DFT results

compound	theory	minimum adsorbate–surface O–Al distance [angstrom]	minimum adsorbate–surface P–Ni distance [angstrom]	minimum adsorbate–surface P–Al distance [angstrom]	O–P bond length in the adsorbate [angstrom]
PO on Al/Ni-terminated NiAl(110)	rev-vdW-DF2	1.82	2.25	2.59	1.63